First-principles data

Within r2SCAN meta-GGA, F on C's site in C (Fd-3m) (charge -1, C3v symmetry, atom: the defect's F, with 1 C as neighbours) is found to have a largest eigenvalue of the on-site force-constant matrix (all other atoms held fixed) of 47.1 eV/Å², an on-site force constant along the intermediate principal axis (all other atoms fixed) of 10.3 eV/Å² and a self-force constant along the softest principal axis with the rest of the lattice frozen of 9.75 eV/Å².

The N-N pair (NO–NO) in bixbyite yttrium oxide (charge +3, C1 symmetry, atom: one of the defect's two N, with 1 N and 3 Y as neighbours) was studied in r2SCAN meta-GGA, where its largest eigenvalue of the on-site force-constant matrix (all other atoms held fixed) equals 91.4 eV/Å², its on-site force constant along the intermediate principal axis (all other atoms fixed) equals 6.24 eV/Å² and its self-force constant along the softest principal axis with the rest of the lattice frozen equals 1.29 eV/Å².

Within r2SCAN meta-GGA, Al on Ga's site next to interstitial O in β-Ga2O3 (C2/m) (charge +1, at a 6-fold site of Ga and a 3-fold site of O, C1 symmetry, atom: the defect's Al, with 6 O as neighbours) is found to have a largest eigenvalue of the on-site force-constant matrix (all other atoms held fixed) of 24.6 eV/Å², an on-site force constant along the intermediate principal axis (all other atoms fixed) of 17.8 eV/Å² and a self-force constant along the softest principal axis with the rest of the lattice frozen of 16.7 eV/Å².

Within r2SCAN meta-GGA, a Li dopant on a Zn site (LiZn) in zinc blende ZnSe (charge -1, Td symmetry, atom: the defect's Li, with 4 Se as neighbours) is found to have a largest eigenvalue of the on-site force-constant matrix (all other atoms held fixed) of 3.63 eV/Å², an on-site force constant along the intermediate principal axis (all other atoms fixed) of 3.53 eV/Å² and a self-force constant along the softest principal axis with the rest of the lattice frozen of 3.51 eV/Å².

The vacancy-P pair (VTe–PTe) in zinc blende cadmium telluride (No. 216) (charge +1, Cs symmetry, atom: the defect's P, with 4 Cd as neighbours) was studied in r2SCAN meta-GGA, where its largest eigenvalue of the on-site force-constant matrix (all other atoms held fixed) equals 11.3 eV/Å², its on-site force constant along the intermediate principal axis (all other atoms fixed) equals 9.91 eV/Å² and its self-force constant along the softest principal axis with the rest of the lattice frozen equals 7.58 eV/Å².

Within r2SCAN meta-GGA, the vacancy-C pair (VB–CN) in c-boron nitride (charge -1, nearly C3v symmetry, atom: the defect's C, with 3 B as neighbours) is found to have a largest eigenvalue of the on-site force-constant matrix (all other atoms held fixed) of 43.7 eV/Å², an on-site force constant along the intermediate principal axis (all other atoms fixed) of 41.3 eV/Å² and a self-force constant along the softest principal axis with the rest of the lattice frozen of 15.0 eV/Å².

The P-O pair (PIn–OP) in zinc blende indium phosphide (charge +1, C3v symmetry, atom: the defect's P, with 3 P as neighbours) was studied in r2SCAN meta-GGA (remark: further local modes may be missing), where its largest eigenvalue of the on-site force-constant matrix (all other atoms held fixed) equals 9.68 eV/Å², its on-site force constant along the intermediate principal axis (all other atoms fixed) equals 9.64 eV/Å² and its self-force constant along the softest principal axis with the rest of the lattice frozen equals 8.07 eV/Å².

The vacancy-B pair (VC–BSi) in 3C-silicon carbide (No. 216) (3C polytype, charge +1, C3v symmetry, atom: the defect's B, with 3 C as neighbours) was studied in r2SCAN meta-GGA, where its largest eigenvalue of the on-site force-constant matrix (all other atoms held fixed) equals 22.6 eV/Å², its on-site force constant along the intermediate principal axis (all other atoms fixed) equals 22.5 eV/Å² and its self-force constant along the softest principal axis with the rest of the lattice frozen equals 14.8 eV/Å².

Within r2SCAN meta-GGA, a Cl dopant on a Te site (ClTe) in zinc blende ZnTe (charge +1, C3v symmetry, atom: the defect's Cl, with 3 Zn as neighbours) is found to have a largest eigenvalue of the on-site force-constant matrix (all other atoms held fixed) of 2.00 eV/Å², an on-site force constant along the intermediate principal axis (all other atoms fixed) of 1.97 eV/Å² and a self-force constant along the softest principal axis with the rest of the lattice frozen of 1.46 eV/Å².

The Y-B pair (YAl–BAl) in wurtzite aluminum nitride (charge -1, Cs symmetry, atom: the defect's B, with 3 N and 2 Al as neighbours) was studied in r2SCAN meta-GGA, where its largest eigenvalue of the on-site force-constant matrix (all other atoms held fixed) equals 26.8 eV/Å², its on-site force constant along the intermediate principal axis (all other atoms fixed) equals 20.5 eV/Å² and its self-force constant along the softest principal axis with the rest of the lattice frozen equals 12.4 eV/Å².

Within r2SCAN meta-GGA, Al on Ge's site next to interstitial H in rutile GeO2 (P42/mnm) (charge 0, C1 symmetry, atom: the defect's H, with 1 O as neighbours) is found to have a largest eigenvalue of the on-site force-constant matrix (all other atoms held fixed) of 40.2 eV/Å², an on-site force constant along the intermediate principal axis (all other atoms fixed) of 5.74 eV/Å², a self-force constant along the softest principal axis with the rest of the lattice frozen of 2.52 eV/Å² and a decrease in harmonic zero-point energy on replacing hydrogen with deuterium of 95 meV.

Within r2SCAN meta-GGA, the Be-Fe pair (Be(i)–Fe(Ga)) in wurtzite gallium nitride (No. 186) (charge +2, Cs symmetry, atom: the defect's Be, with 3 N and 6 Ga as neighbours) is found to have a largest eigenvalue of the on-site force-constant matrix (all other atoms held fixed) of 18.6 eV/Å², an on-site force constant along the intermediate principal axis (all other atoms fixed) of 17.2 eV/Å² and a self-force constant along the softest principal axis with the rest of the lattice frozen of 8.23 eV/Å².

Si on Hf's site next to Y on Hf's site in HfO2 (Pca21) (charge -1, C1 symmetry, atom: the defect's Si, with 4 O as neighbours) was studied in r2SCAN meta-GGA, where its largest eigenvalue of the on-site force-constant matrix (all other atoms held fixed) equals 35.5 eV/Å², its on-site force constant along the intermediate principal axis (all other atoms fixed) equals 32.9 eV/Å² and its self-force constant along the softest principal axis with the rest of the lattice frozen equals 23.2 eV/Å².